{"compound": "amorphous Al90Si10 oxide", "method": "r²SCAN+rVV10", "remark": "a learned potential made the glass; this method failed its lab check; its conductivities tend to be low", "Allen-Feldman thermal conductivity at 300 K [W/(m K)]": 1.49, "thermal diffusivity (300 K) [mm²/s]": 0.612}
{"compound": "glassy hafnium yttrium silicon oxide (Y/(Hf+Y+Si) = 0.27, Si/(Hf+Y+Si) = 0.1)", "method": "r²SCAN+rVV10", "remark": "a learned potential made the glass; this method failed its lab check; its conductivities tend to be low", "Allen-Feldman thermal conductivity at 300 K [W/(m K)]": 0.801, "thermal diffusivity (300 K) [mm²/s]": 0.327}